First-principles data

wurtzite GaN (P63mc), Fe substituting for Ga complexed with a Ga vacancy defect (FeGa–VGa), spin state with total moment 3 μB for defect charge +1 and 2 μB for defect charge 0 by HSE06 (remark: the spin is unsure; may be a broken-symmetry spin state; the carrier changes its orbital on the way; from an extrapolated curve; such barriers missed their lab check, and real ones can be far lower) => ΔEb for hole capture, q = 0 (classical, from potential energy curves along the configuration coordinate) 0.02 eV
hydroxylated α-Al2O3(0001) (15.3 bridging OH nm⁻²), reaction O-H* + Zr(MeCp)2Me(OMe) → O-Zr(MeCp)2(OMe)* + CH4 (first ligand exchange), in-plane supercell area of 1.37 nm² by HSE06-D3(BJ)//r2SCAN+rVV10 => calculated energy gap of the unreacted thin slab including surface states 5.60 eV, position of the slab's highest filled level on the vacuum scale prior to the reaction step -6.36 eV, E_LUMO − E_vac of the slab before reaction -0.76 eV, calculated gap between the highest occupied and lowest unoccupied levels of the reacted thin slab (surface states included, any gaseous product removed) 4.05 eV, vacuum-aligned highest occupied eigenvalue of the slab in the final state without any gas-phase product -5.33 eV, slab LUMO energy relative to vacuum after the reaction step (any gaseous product removed) -1.28 eV
ZrHfO4 (Pc), Y substituting for Hf complexed with H at an interstitial site (Y_Hf–H_i), polar orthorhombic phase, Hf and Zr in alternate (001) planes, charge +1, spin 1/2, about C1 symmetry, nucleus: O with 2 Zr at 2.06 to 2.36 Å, 1 Hf at 2.16 Å and 1 O at 2.34 Å, 2.34 Å from the atom with the most spin by DD-PBE0 on HSE06 geometries => isotropic hyperfine parameter a for ¹⁷O -39.8 MHz, electron–nuclear dipolar coupling constant T for ¹⁷O (A∥ = A_iso + 2T) -55.2 MHz, ¹⁷O quadrupole coupling constant -5.45 MHz, net spin within the atom's Voronoi cell 0.342 electrons
aqueous [HfF(OH)4(H2O)]⁻, octahedral, singlet by B3LYP-D4/C-PCM with 12 explicit outer waters => average hafnium–fluorine bond length 2.083 Å, mean Hf–OH bond distance 2.075 Å, mean Hf–O(H2O) bond length 2.306 Å, hydrogen-bond number NHB (donor: solute, acceptor: outer waters) 6, count of accepted hydrogen bonds from outer-sphere water 7
α-cristobalite SiO2(101) with a single-silanol density of 4.9 nm⁻², band of the Hf-O stretch of OH bonded to Hf (mixed with the bend of OH bonded to Hf; the 2nd highest in wavenumber of 3 such; one mode per cell) at the reacting site before the step Hf-O-H* + AlMe3 → Hf-O-AlMe2* + CH4 (earlier: HfCl4 binds at O-H and loses Cl as HCl, then H2O replaces the grafted group's Cl with OH, releasing HCl (three times)), in-plane cell area of 1.6 nm² by PBEsol => mean bond distance of the stretching bonds 1.993 Å
bare Al(111) slab, Pt atom (in C8H13Pt; bonded to 7 C, and to Al of the surface) of the adsorbed product of the step Pt(MeCp)Me3 → Pt(MeCp)Me2* + Me*, areal coverage of 0.91 per square nanometer by RPBE ΔSCF on r2SCAN+rVV10 geometries (remark: not checked against measurements; the product may have lower forms; less sure for a transition metal in a compound) => core-level Pt 4f7/2 binding-energy shift (relative to Pt bonded to 8 C in gaseous Pt(MeCp)Me3, after adding the adsorbate-free surface's work function) -2.09 eV
BN (F-43m), Be on B's site next to interstitial H, charge -1, spin 1/2, about C3v symmetry, nucleus: N with 4 B at 1.55 to 1.57 Å, 3.19 Å from the atom with the most spin, mean of 3 alike by DD-PBE0 on HSE06 geometries (remark: this charge is never the stable one) => ¹⁴N isotropic hyperfine coupling constant 7.04 MHz, dipolar hyperfine coupling T of ¹⁴N (A∥ = A_iso + 2T) 0.48 MHz, quadrupolar coupling constant CQ for nitrogen-14 -0.29 MHz, net spin within the atom's Voronoi cell 0.008 electrons
polar orthorhombic (Pca21) Hf0.5Zr0.5O2 with Tm on 12.5% of the cation sites and compensating vacancies on 3.12% of the O sites, stress-free, one quasi-random Hf14Zr14Tm4O62 cell, single domain, axis 1 the long one and 3 along the polarization as counted from fluorite by HSE06 (remark: not checked against measurements) => stiffness coefficient C11 320 GPa, stiffness coefficient C22 389 GPa, stiffness coefficient C33 393 GPa, stiffness coefficient C23 131 GPa, stiffness coefficient C13 102 GPa, stiffness coefficient C12 134 GPa
the aqueous oxidation of the In-P bond of In(OH)2(H2O)-PH2 (a cluster model of InP) by H2O2, 2 further explicit waters, etchant at 1 mol/L, multistep oxidation by ωB97M-V/SMD//B3LYP-D4 (remark: this method missed its lab check; no saddle was found, so a constrained structure stands in for it; includes the metal's uptake of water; the metal may hold too few waters) => Gibbs free energy change ΔG on going from the separated reactants to the second TS (In–O bond formation) at 25 °C -308.9 kJ mol⁻¹
HfSiO4 (I41/amd), Sc substituting for Hf (ScHf), μi = μi(pure element) for every species by HSE06 (remark: a lower state may be missing; a hybrid suits this metal reservoir poorly; not checked against measurements) => E_form (EF at midgap) 0.57 eV, thermodynamically stable charge state at EF = E_VBM + Eg/2 -1 e, formation energy E_f of the defect with charge +1 for a Fermi level at the top of the valence band 3.07 eV, formation energy E_f of the defect with charge -1 for a Fermi level at the top of the valence band 4.19 eV
amorphous Ga2O3, O atom (neighbours Ga at 1.90 Å (which has 4 O), Ga at 1.94 Å (4 O), Ga at 1.98 Å (5 O); 1.47 Å from the defect) at an O vacancy (charge +2; the missing O was bonded to 4 Ga; nearest metals Ga at 2.1 Å, Ga at 2.1 Å, Ga at 2.3 Å, Ga at 2.4 Å and Ga at 3.1 Å) by LAK ΔSCF on r2SCAN geometries (remark: not checked against measurements; a learned potential made the glass; without the cell's charged background, about 0.2 eV higher per unit of positive charge) => O 1s binding energy relative to the average for oxygen in the defect-free film 0.64 eV
aqueous cleavage of the Si-P bond of SiH2(OH)-PH2 (a cluster model of phosphorus-doped silicon) by HF2⁻ with NH4⁺, extra explicit H2O: 3, etchant: 1 mol/L, preassociated, mechanism: associative by PBE0-D3(BJ)/SMD//B3LYP-D4 (remark: this method missed its lab check; the change with temperature is unreliable) => decadic logarithm of the Eyring–Polanyi rate per bond in s⁻¹ at 80 °C with the pre-formed etchant complex at 1 mol dm⁻³ 3.5
silicon-rich hydrogenated amorphous silicon nitride (SiN:H) with 13% H (modelled as Si52N56H16), reaction Si-H + HBr → Si-Br + H2 of one molecule with one Si-H bond, at one 1.48 Å bond picked as typical, with the attacked Si bonded to 1 H, 2 N and 1 Si, and the leaving H to 1 Si by r2SCAN+rVV10 (remark: barely checked against measurements; the glass is a bond-switching model; probably about 0.2 eV too low, to judge by coupled cluster on molecules; the highest of 3 saddles; a higher saddle may lie on the way) => ETS (vs. free gas + empty glass) 1.78 eV
rutile SnO2 (P42/mnm), Tc on Sn's site, charge +1, spin 1, about C2h symmetry, nucleus: Tc with 6 O at 1.94 to 1.99 Å, part of the defect and with the most spin by HSE06 (remark: transition-metal guests' couplings missed their lab check; the orbital term is left out, and may be large) => principal value of A(⁹⁹Tc) smallest in magnitude -184 MHz, ⁹⁹Tc hyperfine A-tensor eigenvalue with the middle absolute value -359 MHz, ⁹⁹Tc hyperfine A-tensor eigenvalue with the largest absolute value -371 MHz, core-polarization contribution to the ⁹⁹Tc isotropic hyperfine coupling -83.0 MHz
CH3C(CH3)NCCHN(ads) → CH3C(CH2)NCCHN(ads) + H(ads) on CoSi2(110) with mixed Co/Si termination by rev-vdW-DF2 (remark: not checked against measurements) => surface reaction energy ΔE, each adsorbate in its own cell 0.33 eV
hcp Ti, diffusion of Ti-site Ta via Ti vacancies, path: the lowest for long-range travel by r2SCAN (remark: a rival form or path lies close; the same calculation in PBEsol missed its lab check) => migration volume ΔVm = ∂Em/∂P -2.9 Å³, dE_m/dε for in-plane biaxial strain, (001) plane (ε > 0 in tension) 31 meV/%, minimum strain derivative of the migration barrier over orientations, uniaxial stress along [100] (tensile strain positive) -7 meV/%, upper limit over orientations of the slope of hopping barrier versus tensile strain, uniaxial loading along [100] 44 meV/%
additional Mo atom in BPSG containing three B and two P atoms for every 14 Si atoms, total charge +2, EF halfway between the band edges, sample mean over cells with the metal at each cell's lowest-energy site by HSE06 on r2SCAN geometries (remark: not checked against measurements; the glass is a bond-switching model) => solution energy relative to an isolated Mo atom -2.05 eV
interstitial H near the interface of Al2O3 on 4H-SiC(0001), 5.1 Å into the 4H-SiC from interface 2, the C face, (000-1), of 4H-SiC against Al2O3, bonded to 1 C + 1 Si at charge +1, bonded to 3 Si at charge -1 by HISS (remark: one site in one model; shallow levels aren't counted) => equilibrium charge state for EF = E_VBM of 4H-SiC 1 e, q at EF = E_CBM (4H-SiC) -1 e
interstitial hydrogen near the interface between HfO2 and Ge(001), 1.2 Å into the Ge from interface 2, the lower (001) face of Ge against HfO2, bonded to 1 O at charge +1, bonded to 1 O at charge -1 by HISS (remark: one site in one model; one charge is only metastable; includes a wider rearrangement of the stack; its depth differs with its charge; the same calculation in HSE06 missed its lab check) => trap energy ET − EV for the +1/0 transition, referenced to the Ge valence band 1.16 eV
otherwise clean InAs(110) surface, reaction AsH2C(CH3)3(g) + Cl* → AsHC(CH3)3* + HCl(g) (exchange with a surface group; the molecule's H atom bonds to the surface group's Cl atom, and the rest of the molecule stays on the surface) at a surface In atom, H on an adjacent As, 1.57 nm² surface cell by ωB97M-V//r2SCAN+rVV10 (remark: not checked against measurements) => energy of adsorption before reaction, with negative values for bound states -1.15 eV, E(separated products) − E(separated reactants) 0.74 eV
Si2H6* → SiH3SiH2* + H* on Ni/Si-terminated NiSi(111) with 1.3 iPr-amd per nm², 1.54 nm² cell, iPr-amd: N,N'-diisopropylacetamidinate by harmonic transition-state theory on RPBE//rev-vdW-DF2 (remark: the layer rearranges into a higher form than its reference, and a lower one may exist; the barrier may be far too high, as the top wasn't joined to the reactant; any barrier to entering the layer is left out; no saddle, as the path falls straight to the products) => log₁₀ of the reaction probability per gas-surface collision at 300 °C, without blocking by the layer -12.3
bixbyite In2O3 (Ia-3), Mg on In's site next to Zn on In's site, charge 0, on the In site with 6 O at 2.13 to 2.23 Å by r2SCAN => In Bader charge (one atom, 4.4 Å from the defect center) 1.93 e, O Bader charge (one atom, 5.7 Å from the defect center) -1.28 e, O Bader charge (one atom, 6.0 Å from the defect center) -1.28 e
the aqueous cleavage of the Sc-N bond of Sc(OH)F(H2O)-NHSc(OH)2(H2O) (a cluster model of ScN) by H2O2 (keeping its O-O bond), 3 further explicit waters, etchant at 1 mol/L, a path on which the metal first binds the new group by r2SCAN-D4/SMD//B3LYP-D4 (remark: this method missed its lab check; includes the metal's uptake of water; the metal may hold too few waters; forms with a further bridge, which can be much lower, were left out) => Gibbs free energy of association of the separated reactants into the reactant complex at 25 °C -79.8 kJ mol⁻¹, G_rel of the Sc–O bond-forming, H-transfer transition state TS1 (25 °C, zero at separated reactants) -52.6 kJ mol⁻¹, relative Gibbs energy ΔG of the intermediate (bond uncleaved, incoming non-water group bound to the metal, 25 °C, separated reactants as zero) -99.5 kJ mol⁻¹, Gibbs energy of the Sc–N cleavage/H-transfer transition state TS2 at 25 °C relative to the reactants at infinite separation -60.9 kJ mol⁻¹, ΔG(separated reactants → product complex) at 25 °C -163.8 kJ mol⁻¹
reaction Hf(MeCp)2(NH2)* → Hf(MeCp)2(NH)* + H* on Hf/N-terminated HfN(100) by RPBE//rev-vdW-DF2 (remark: this method puts whole depositions too far uphill; an adsorbate's ring lies on the surface, and has nearly left its metal) => surface reaction energy ΔE, each adsorbate in its own cell -0.55 eV